First-principles data

Calculations on a (111)-oriented SrTiO₃/SrZrO₃ perovskite superlattice (2 and 2 cation planes in turn, stress-free, space group Pc, pseudocubic axes a ≤ b ≤ c) with LDA (remark: the same calculation in PBEsol on the r2SCAN+rVV10 structure missed its lab check) yield an ion-clamped dielectric constant in the a direction of 5.38, an ε_∞ (E ∥ b) of 5.40 and a c-axis electronic dielectric constant of 5.40.

Calculations on a Zn atom (bonded to 4 O; 3.42 Å from the defect) at interstitial H (charge -1; as H on metal; nearest metals Zn at 1.6 Å, Zn at 1.9 Å, Zn at 2.1 Å, Zn at 2.3 Å and Zn at 3.0 Å) in amorphous phase of In-Ga-Zn-O with 2:1:3 cation stoichiometry with LAK on r2SCAN geometries (remark: such values missed their lab check; a learned potential made the glass; usually not the lowest form at this charge) yield a ⁶⁷Zn NMR quadrupolar coupling parameter C_Q of -15.8 MHz.

Calculations on the gas-phase formation of Ti(SiHCl₂)I₃ and HI from TiI₄ and SiH₂Cl₂ by silylation with CCSD(T)//ωB97X-D3(BJ) (remark: not checked against measurements; its basis overbinds saddles with such heavy atoms, so the barrier is probably too low) yield an enthalpic barrier at 298 K from infinitely separated reactants along the singlet reaction path of 197.4 kJ mol⁻¹.

Calculations on an O atom (bonded to 3 Ga; 3.59 Å from the defect) at an O vacancy holding two H (charge 0; as two H on metals; the missing O was bonded to 3 Ga; nearest metals Ga at 1.8 Å, Ga at 1.8 Å, Ga at 2.5 Å, Ga at 3.1 Å and Ga at 3.5 Å) in amorphous Ga₂O₃ with r2SCAN (remark: not checked against measurements; a learned potential made the glass; with the core hole its sign may differ) yield an initial-state O 1s core-level binding energy shift relative to the O average in the defect-free film of -0.07 eV and a ΔE_B(O 1s, initial state) with respect to the same site in the defect-free cell of 0.10 eV.

Calculations on the reaction Mo(CO)6 → Mo(CO)5* + CO* at a full inhibitor layer of bis(dimethylamino)dimethylsilane (bound by SiMe2(NMe2)2 → SiC4H12N* + C2H6N*; 1.3 per nm²), less one molecule per cell, on clean (110) facet of W (slab cell with a surface area of 1.48 nm²) with r2SCAN+rVV10 (remark: not checked against measurements; an unconfirmed saddle) yield a transition-state energy relative to the separated reactants of -5.23 eV, an E_TS − E_IS, with the adsorbed state as initial state (IS) of 0.01 eV and an E_TS(inhibited) − E_TS(uninhibited), each at its best site of 0.37 eV.

Calculations on an O atom (of a hydroxyl; neighbours Zn at 1.98 Å (which has 5 O), In at 2.06 Å (5 O); H at 0.985 Å; 0.98 Å from the defect) at interstitial H (charge +1; as a hydroxyl; nearest metals Zn at 2.5 Å, In at 2.5 Å, In at 2.6 Å, Ga at 2.7 Å and In at 3.1 Å) in amorphous phase of In-Ga-Zn-O with 2:1:1 cation stoichiometry with r2SCAN (remark: not checked against measurements; a learned potential made the glass; without the cell's charged background, about 0.2 eV higher per unit of positive charge; with the core hole its sign may differ) yield an initial-state O 1s core-level binding energy shift relative to the O average in the defect-free film of 0.24 eV and a ΔE_B(O 1s, initial state) with respect to the same site in the defect-free cell of 0.50 eV.

Calculations on Cu self-diffusion along the coincidence interface of Cu(111) with W(110) (10:8 surface cells in registry, relative rotation 5.3°, tungsten strained by -0.3% and -2.3%) with r2SCAN (remark: this method missed its lab check; an idealized interface) yield an energy required to form a Cu vacancy of 0.94 eV and a SIA formation energy of Cu of 2.76 eV.

With r2SCAN, we obtain for an In atom (neighbours O at 2.01, 2.06, 2.11 and 2.17 Å; nearest metal In at 3.39 Å) in a-InGaZnO₄ (low density, 5.24 g/cc) (defect-free, melt-quenched sample 2) (remark: not checked against measurements; a learned potential made the glass) an initial-state In 1s core-level binding energy shift relative to the In average in the defect-free film of 0.17 eV.